Simulation summary

According to TM, Cu incorporated on the Au sublattice in cubic ZrAu₂Ga (space group Fm3̄m) (substitution level 1/16) has an electronic DOS in a window of about ±0.4 eV centered on the Fermi energy of 0.353 states/eV per atom.